Computed values

With HSE12s, we obtain for intermetallic Be₅Fe [F4̄3m] a net magnetization of 0.42 μB per atom.
With PBEsol+DMFT, we obtain for rubidium chromium sulfide (RbCrS₂) [C2/c] a long-time d-shell moment in the paramagnet (maximum over sites) of 2.309 μB and a maximum short-time (τ = 0) d-shell moment of 2.862 μB.
Calculations on indium gallium arsenide (In₂GaAs₃) [C2/m] (+2% equibiaxial strain in (001)) with PBEsol yield an electronic density of states near the Fermi level (within about 0.4 eV) of 0.341 states/eV per atom, an energy relative to the unstrained structure of 8.057 meV atom⁻¹ and a half-trace of the in-plane stress tensor (compression negative) of 2.901 GPa.
With r2SCAN-L, we obtain for intermetallic Co₃PtNi₂ [I4₁/amd] a net magnetization of 1.17 μB per atom.